DFT results

Q: What does r²SCAN give for Y6Pt13Al4 intermetallic in Im-3m?
A: The spectral reflectance R(λ) at 450 nm is 42 %, the spectral reflectance R(λ) at 550 nm is 48 %, the spectral reflectance R(λ) at 633 nm is 53 % and the spectral reflectance R(λ) at 650 nm is 56 %.